Computed values

Li3Sc3Ag3Al2Ga (Imm2); PBEsol; volume per atom: 16 Å³ per atom